Relaxed structures from a DFT study of S on Ta's site at the 1/2⟨111⟩ 71° mixed dislocation in Ta (Im-3m)

They can include metastable forms and reference structures, such as a clean host or a free molecule. Learned potentials proposed many of the starting structures, and made any amorphous part.

The defect in the perfect supercell (STa215), relaxed in PBEsol with the first 27 atoms held:
216
Lattice="21.4369 0 -0.9474 12.0583 20.8855 0 0 0 8.5265" pbc="T T T"
Ta 8.039 9.283 0
Ta 12.058 11.603 0
Ta 24.117 13.924 0
Ta 20.097 16.244 0
Ta 6.699 11.603 0.947
Ta 18.757 13.924 0.947
Ta 22.777 16.244 0.947
Ta 9.379 11.603 1.895
Ta 21.437 13.924 1.895
Ta 8.039 9.283 2.842
Ta 12.058 11.603 2.842
Ta 24.117 13.924 2.842
Ta 20.097 16.244 2.842
Ta 6.699 11.603 3.79
Ta 18.757 13.924 3.79
Ta 22.777 16.244 3.79
Ta 9.379 11.603 4.737
Ta 21.437 13.924 4.737
Ta 8.039 9.283 5.684
Ta 12.058 11.603 5.684
Ta 24.117 13.924 5.684
Ta 20.097 16.244 5.684
Ta 6.699 11.603 6.632
Ta 18.757 13.924 6.632
Ta 22.777 16.244 6.632
Ta 9.379 11.603 7.579
Ta 21.437 13.924 7.579
Ta 21.429 0.075 -0.938
Ta 8.04 -0.002 -0.004
Ta 16.084 0.002 0.002
Ta 4.032 2.319 0.002
Ta 12.065 2.322 0.004
Ta 8.039 4.643 -0.004
Ta 16.089 4.642 0
Ta 24.097 4.623 -0.007
Ta 20.102 6.936 -0.001
Ta 4.017 6.957 0.001
Ta 12.058 6.963 0
Ta 16.08 9.283 -0.004
Ta 24.114 9.278 0.004
Ta 20.098 11.602 0
Ta 8.04 13.923 0
Ta 16.077 13.926 0
Ta 28.137 16.244 -0.003
Ta 12.057 16.254 0.005
Ta 16.074 18.571 0.001
Ta 24.118 18.564 0
Ta 32.158 18.592 0.003
S 19.544 2.307 0.432
Ta 2.66 0.015 0.94
Ta 10.719 -0.001 0.947
Ta 6.699 2.32 0.94
Ta 14.739 2.323 0.947
Ta 22.726 2.318 0.895
Ta 10.719 4.642 0.947
Ta 6.699 6.962 0.947
Ta 14.74 6.96 0.945
Ta 22.776 6.954 0.938
Ta 10.718 9.282 0.947
Ta 18.762 9.279 0.943
Ta 14.738 11.607 0.948
Ta 22.776 11.601 0.947
Ta 10.717 13.925 0.95
Ta 26.796 13.922 0.948
Ta 18.758 18.564 0.947
Ta 26.797 18.567 0.946
Ta 18.759 4.65 0.954
Ta 14.734 16.251 0.953
Ta 30.806 20.865 0.965
Ta 5.354 0.001 1.888
Ta 13.401 0.003 1.896
Ta 9.382 2.321 1.894
Ta 17.379 2.318 1.941
Ta 5.353 4.639 1.888
Ta 13.401 4.641 1.896
Ta 21.458 4.673 1.928
Ta 9.377 6.961 1.894
Ta 17.419 6.97 1.895
Ta 25.449 6.958 1.894
Ta 5.357 9.28 1.894
Ta 13.398 9.284 1.894
Ta 21.439 9.277 1.896
Ta 17.417 11.604 1.893
Ta 25.456 11.601 1.895
Ta 13.396 13.927 1.897
Ta 9.381 16.248 1.894
Ta 17.415 16.248 1.895
Ta 25.457 16.242 1.894
Ta 13.393 18.575 1.889
Ta 21.437 18.566 1.895
Ta 29.471 18.555 1.9
Ta 8.039 0.001 2.839
Ta 4.006 2.32 2.823
Ta 12.059 2.322 2.844
Ta 8.038 4.639 2.839
Ta 16.082 4.647 2.846
Ta 12.06 6.962 2.841
Ta 20.097 6.962 2.843
Ta 16.083 9.28 2.842
Ta 24.117 9.284 2.848
Ta 20.098 11.603 2.841
Ta 8.039 13.923 2.842
Ta 16.076 13.927 2.842
Ta 28.14 16.247 2.842
Ta 12.058 16.252 2.846
Ta 16.071 18.569 2.842
Ta 24.118 18.566 2.841
Ta 32.15 18.565 2.85
Ta 28.136 20.878 2.849
Ta 20.106 2.322 2.892
Ta 12.073 20.854 2.881
Ta 2.679 0.007 3.779
Ta 10.718 -0.001 3.789
Ta 18.766 0.007 3.798
Ta 6.691 2.32 3.785
Ta 14.742 2.321 3.797
Ta 22.767 2.32 3.75
Ta 2.68 4.635 3.778
Ta 10.717 4.643 3.788
Ta 18.771 4.636 3.79
Ta 6.696 6.96 3.788
Ta 14.739 6.962 3.787
Ta 22.781 6.96 3.794
Ta 10.718 9.282 3.789
Ta 18.761 9.284 3.786
Ta 14.737 11.604 3.789
Ta 22.778 11.604 3.79
Ta 10.721 13.925 3.79
Ta 26.798 13.926 3.788
Ta 14.738 16.247 3.796
Ta 18.756 18.566 3.788
Ta 26.796 18.565 3.788
Ta 13.404 0 4.738
Ta 9.379 2.321 4.734
Ta 5.36 4.642 4.729
Ta 13.403 4.644 4.738
Ta 9.378 6.962 4.736
Ta 17.424 6.965 4.732
Ta 5.36 9.284 4.737
Ta 13.397 9.284 4.737
Ta 21.439 9.281 4.74
Ta 17.418 11.605 4.735
Ta 25.456 11.601 4.739
Ta 13.399 13.926 4.74
Ta 9.382 16.244 4.738
Ta 17.419 16.243 4.736
Ta 25.457 16.243 4.736
Ta 13.4 18.57 4.746
Ta 21.438 18.564 4.736
Ta 29.48 18.562 4.736
Ta 17.419 20.883 4.729
Ta 21.437 0.021 4.769
Ta 17.437 2.324 4.768
Ta 21.438 4.622 4.763
Ta 8.046 -0.002 5.681
Ta 16.078 0.005 5.686
Ta 4.03 2.321 5.666
Ta 12.064 2.322 5.684
Ta 8.044 4.643 5.681
Ta 16.078 4.638 5.684
Ta 4.023 6.963 5.684
Ta 12.06 6.963 5.683
Ta 20.112 6.959 5.685
Ta 16.08 9.285 5.682
Ta 24.113 9.274 5.687
Ta 20.098 11.601 5.684
Ta 8.04 13.922 5.684
Ta 16.077 13.925 5.685
Ta 12.059 16.249 5.691
Ta 28.137 16.241 5.682
Ta 16.081 18.565 5.686
Ta 24.12 18.566 5.684
Ta 20.131 2.322 5.77
Ta 10.722 0.001 6.632
Ta 6.708 2.32 6.623
Ta 14.735 2.323 6.631
Ta 10.72 4.642 6.631
Ta 2.687 4.656 6.622
Ta 18.741 4.686 6.601
Ta 22.773 6.943 6.638
Ta 6.699 6.962 6.632
Ta 14.743 6.963 6.629
Ta 10.718 9.284 6.632
Ta 18.762 9.28 6.63
Ta 26.794 9.284 6.632
Ta 14.738 11.602 6.633
Ta 22.779 11.601 6.633
Ta 10.721 13.927 6.633
Ta 26.797 13.926 6.632
Ta 14.734 16.255 6.635
Ta 10.728 18.571 6.638
Ta 18.759 18.566 6.632
Ta 26.802 18.564 6.63
Ta 30.797 20.848 6.609
Ta 14.745 20.874 6.624
Ta 1.427 2.326 7.512
Ta 5.363 0.001 7.572
Ta 13.404 -0.001 7.581
Ta 9.382 2.321 7.578
Ta 17.418 2.323 7.577
Ta 5.362 4.638 7.573
Ta 13.404 4.645 7.582
Ta 21.436 4.578 7.581
Ta 9.38 6.962 7.578
Ta 17.421 6.968 7.586
Ta 13.398 9.283 7.577
Ta 21.438 9.274 7.582
Ta 17.419 11.604 7.578
Ta 25.457 11.603 7.578
Ta 13.4 13.927 7.581
Ta 9.381 16.248 7.581
Ta 17.416 16.245 7.58
Ta 25.457 16.245 7.578
Ta 13.391 18.587 7.59
Ta 21.44 18.565 7.578
Ta 29.477 18.561 7.588

The defect in the perfect supercell (STa215), relaxed in PBEsol with the first 36 atoms held:
216
Lattice="21.4369 0 -0.9474 12.0583 20.8855 0 0 0 8.5265" pbc="T T T"
Ta 8.039 9.283 0
Ta 12.058 11.603 0
Ta 24.117 13.924 0
Ta 20.097 16.244 0
Ta 10.719 9.283 0.947
Ta 6.699 11.603 0.947
Ta 18.757 13.924 0.947
Ta 22.777 16.244 0.947
Ta 9.379 6.962 1.895
Ta 9.379 11.603 1.895
Ta 21.437 13.924 1.895
Ta 21.437 18.565 1.895
Ta 8.039 9.283 2.842
Ta 12.058 11.603 2.842
Ta 24.117 13.924 2.842
Ta 20.097 16.244 2.842
Ta 10.719 9.283 3.79
Ta 6.699 11.603 3.79
Ta 18.757 13.924 3.79
Ta 22.777 16.244 3.79
Ta 9.379 6.962 4.737
Ta 9.379 11.603 4.737
Ta 21.437 13.924 4.737
Ta 21.437 18.565 4.737
Ta 8.039 9.283 5.684
Ta 12.058 11.603 5.684
Ta 24.117 13.924 5.684
Ta 20.097 16.244 5.684
Ta 10.719 9.283 6.632
Ta 6.699 11.603 6.632
Ta 18.757 13.924 6.632
Ta 22.777 16.244 6.632
Ta 9.379 6.962 7.579
Ta 9.379 11.603 7.579
Ta 21.437 13.924 7.579
Ta 21.437 18.565 7.579
Ta 21.409 0.06 -0.891
S 19.823 2.773 -0.449
Ta 8.035 0 -0.001
Ta 16.096 0.01 0
Ta 4.011 2.317 0.003
Ta 12.059 2.321 0.003
Ta 8.035 4.641 -0.002
Ta 16.082 4.635 -0.002
Ta 24.099 4.626 -0.002
Ta 20.102 6.946 -0.003
Ta 4.02 6.957 0.001
Ta 12.057 6.963 -0.001
Ta 16.081 9.279 -0.005
Ta 24.117 9.281 0.003
Ta 20.098 11.602 -0.002
Ta 8.04 13.927 0
Ta 16.077 13.923 0.001
Ta 12.054 16.254 0.008
Ta 28.138 16.251 -0.004
Ta 16.073 18.57 0.006
Ta 24.116 18.565 -0.001
Ta 32.159 18.599 0.009
Ta 10.716 -0.001 0.947
Ta 18.8 0.041 0.946
Ta 6.69 2.32 0.942
Ta 14.731 2.318 0.939
Ta 22.716 2.291 0.941
Ta 10.716 4.642 0.949
Ta 18.762 4.624 0.943
Ta 6.699 6.963 0.947
Ta 14.74 6.957 0.944
Ta 22.783 6.961 0.937
Ta 18.761 9.276 0.942
Ta 14.737 11.602 0.947
Ta 22.776 11.603 0.948
Ta 10.716 13.927 0.949
Ta 26.796 13.923 0.948
Ta 30.816 16.254 0.947
Ta 18.758 18.564 0.948
Ta 26.799 18.57 0.944
Ta 2.654 0.007 0.952
Ta 14.735 16.245 0.954
Ta 5.352 -0.001 1.892
Ta 13.399 0 1.894
Ta 9.377 2.32 1.893
Ta 17.366 2.316 1.926
Ta 5.352 4.64 1.89
Ta 13.397 4.639 1.895
Ta 21.466 4.678 1.92
Ta 17.42 6.959 1.892
Ta 5.36 9.281 1.895
Ta 13.399 9.282 1.894
Ta 21.44 9.278 1.894
Ta 17.417 11.602 1.893
Ta 25.456 11.601 1.894
Ta 13.396 13.924 1.898
Ta 29.474 13.926 1.894
Ta 17.416 16.245 1.897
Ta 25.459 16.244 1.894
Ta 13.401 18.556 1.893
Ta 29.487 18.581 1.888
Ta 20.114 2.293 2.748
Ta 8.037 0.001 2.841
Ta 4.003 2.315 2.832
Ta 12.054 2.32 2.843
Ta 8.037 4.638 2.841
Ta 16.08 4.646 2.84
Ta 4.017 6.958 2.843
Ta 12.059 6.961 2.841
Ta 20.095 6.959 2.841
Ta 16.082 9.277 2.838
Ta 24.119 9.284 2.845
Ta 20.097 11.601 2.841
Ta 16.077 13.925 2.843
Ta 12.057 16.246 2.849
Ta 28.142 16.253 2.839
Ta 16.076 18.563 2.848
Ta 24.119 18.565 2.841
Ta 28.142 20.876 2.84
Ta 32.144 18.555 2.855
Ta 12.095 20.809 2.908
Ta 2.693 0.001 3.796
Ta 10.715 -0.001 3.789
Ta 18.771 0.012 3.763
Ta 6.69 2.318 3.787
Ta 14.737 2.316 3.793
Ta 22.761 2.309 3.756
Ta 2.683 4.629 3.783
Ta 10.715 4.643 3.789
Ta 18.767 4.625 3.754
Ta 6.697 6.959 3.789
Ta 14.74 6.958 3.787
Ta 22.782 6.959 3.792
Ta 18.76 9.278 3.786
Ta 14.738 11.602 3.789
Ta 22.777 11.604 3.79
Ta 10.718 13.926 3.79
Ta 26.798 13.926 3.788
Ta 14.739 16.239 3.799
Ta 18.757 18.564 3.79
Ta 26.796 18.565 3.786
Ta 5.362 -0.002 4.736
Ta 9.376 2.321 4.734
Ta 17.425 2.316 4.731
Ta 5.359 4.64 4.732
Ta 13.399 4.642 4.738
Ta 21.44 4.628 4.729
Ta 17.42 6.959 4.728
Ta 5.361 9.284 4.736
Ta 13.397 9.284 4.737
Ta 21.439 9.281 4.738
Ta 17.418 11.602 4.735
Ta 25.456 11.601 4.738
Ta 13.398 13.921 4.742
Ta 9.378 16.244 4.738
Ta 17.42 16.242 4.74
Ta 25.456 16.243 4.736
Ta 29.479 18.565 4.732
Ta 25.457 20.882 4.738
Ta 21.431 0.01 4.773
Ta 13.401 18.559 4.757
Ta 20.102 2.315 5.621
Ta 8.041 -0.001 5.684
Ta 16.076 0.004 5.683
Ta 4.018 2.317 5.676
Ta 12.06 2.32 5.682
Ta 8.04 4.641 5.683
Ta 16.076 4.637 5.678
Ta 24.116 4.645 5.68
Ta 4.023 6.96 5.686
Ta 12.06 6.962 5.684
Ta 20.105 6.96 5.675
Ta 16.079 9.28 5.68
Ta 24.116 9.277 5.684
Ta 20.097 11.6 5.683
Ta 8.038 13.923 5.684
Ta 16.077 13.924 5.688
Ta 12.056 16.245 5.694
Ta 28.136 16.244 5.679
Ta 16.079 18.565 5.692
Ta 24.117 18.565 5.683
Ta 10.717 0 6.632
Ta 6.7 2.319 6.627
Ta 14.723 2.319 6.629
Ta 10.718 4.642 6.633
Ta 18.741 4.668 6.584
Ta 6.699 6.96 6.633
Ta 14.743 6.959 6.63
Ta 22.784 6.965 6.628
Ta 18.759 9.276 6.629
Ta 14.739 11.601 6.632
Ta 22.778 11.602 6.632
Ta 10.718 13.927 6.635
Ta 26.797 13.926 6.631
Ta 14.731 16.253 6.637
Ta 30.815 16.256 6.635
Ta 10.722 18.573 6.644
Ta 18.755 18.565 6.634
Ta 26.801 18.568 6.628
Ta 14.731 20.882 6.64
Ta 30.797 20.863 6.601
Ta 1.379 2.322 7.538
Ta 5.354 0.003 7.578
Ta 13.4 -0.001 7.58
Ta 9.376 2.32 7.578
Ta 17.394 2.318 7.566
Ta 5.355 4.636 7.575
Ta 13.4 4.643 7.58
Ta 21.453 4.643 7.568
Ta 17.42 6.96 7.579
Ta 5.359 9.283 7.579
Ta 13.399 9.281 7.579
Ta 21.437 9.278 7.58
Ta 17.42 11.602 7.578
Ta 25.458 11.605 7.578
Ta 13.399 13.926 7.582
Ta 17.414 16.244 7.582
Ta 25.458 16.247 7.579
Ta 13.388 18.583 7.599
Ta 29.481 18.575 7.588
